{"compound": "CsRhS2", "space_group": "R-3m, No. 166", "method": "r2SCAN, of the electrons alone, at long wavelengths", "refractive index": 3.030, "birefringence": 0.907}
{"compound": "Na3O", "space_group": "P-3m1", "method": "r2SCAN+rVV10", "least plasma energy over polarisations [eV]": 0.86, "share of sunlight that a flat surface absorbs [%]": 53, "plasmonic quality −ε1/ε2 at 633 nm": 0.00, "reflectance at 633 nm [%]": 38, "transmittance of daylight through a film 10 nm thick [%]": 55, "contrast of the reflectance between polarisations at 633 nm [points]": 2}
{"compound": "LiThSb", "space_group": "P4/nmm, No. 129", "method": "r²SCAN", "net moment [μB/atom]": 0.00}
{"compound": "RbMgI3", "space_group": "P63/mmc, No. 194", "method": "G0W0 with spin-orbit coupling", "calculated band gap [eV]": 5.10}
{"compound": "Pb2ZnI6", "space_group": "Pm, No. 6", "method": "r2SCAN+rVV10", "volume [Å³/atom]": 41.1}
{"compound": "hieratite (K2SiF6)", "method": "r²SCAN", "electronic permittivity": 1.86, "lowest optical vibration at Γ [cm⁻¹]": 69, "highest vibration at Γ, with the longitudinal shift [cm⁻¹]": 807}
{"compound": "Sc2MoB6", "space_group": "P6/mmm, No. 191", "method": "r²SCAN", "logarithmic mean energy of the phonons that couple in r2SCAN [meV]": 25.0, "product of λ and the phonons' mean square energy in r2SCAN [meV²]": 394}
{"compound": "AuGeP", "space_group": "Cc", "method": "optB86b-vdW", "net moment [μB/atom]": 0.00}
{"compound": "Cd3SbI3", "space_group": "Pm, No. 6", "method": "r2SCAN+rVV10", "hole mass in the heaviest direction [mₑ]": 2.36, "holes' distance to the next band at their edge [eV]": 0.51, "electrons' least distance to the next band, among the states near their edge [eV]": 0.48, "holes' least distance to the next band, among the states near their edge [eV]": 0.42, "greatest mass of either carrier in any direction [mₑ]": 2.36, "greater of the two carriers' density-of-states masses [mₑ]": 0.76}
{"compound": "LiSbO3", "space_group": "C2/m, No. 12", "method": "r2SCAN, of the electrons alone, at long wavelengths", "refractive index": 1.805, "birefringence": 0.220}
{"compound": "ReC", "space_group": "P-6m2, No. 187", "method": "GGA-PBE", "volume [Å³/atom]": 10.1}
{"compound": "La2SiI", "space_group": "R-3m, No. 166", "method": "r²SCAN", "energy of formation [eV/atom]": -1.19}
{"compound": "KPdH4", "space_group": "P4/mmm, No. 123", "method": "r²SCAN", "net moment [μB/atom]": 0.00}
{"compound": "Mg2Pd3CuBi3", "space_group": "P3m1, No. 156", "method": "r2SCAN+rVV10, for the best-conducting or the mean polarisation", "energy of the lowest plasmon for the best-conducting or the mean polarisation [eV]": 13.76}
{"compound": "TiNb2", "space_group": "P-3m1, No. 164", "method": "linear response in r2SCAN", "electron-phonon coupling λ": 1.45}
{"compound": "TlSnIF2", "space_group": "Cm", "method": "r²SCAN", "net moment [μB/atom]": 0.00}